DFT results

We ran LDA on Fe4Pt5Ni (space group P4/mmm) (pressurized to 1.5 GPa) and found that its net spin moment is 1.33 μ_B/atom.

When Ir8Ni (space group I4/mmm) is calculated with GFN1-xTB (tight binding), the bulk modulus B is 167 GPa.

We ran CHGNet 0.3.0 (machine-learned potential) on Ba4Zr3S10 (space group I4/mmm) and found that its V/N is 26.9 Å³ per atom.

When Sr2CaMgCl8 (space group Pmmm) is calculated with r²SCAN, the V/N is 29.2 Å³ per atom.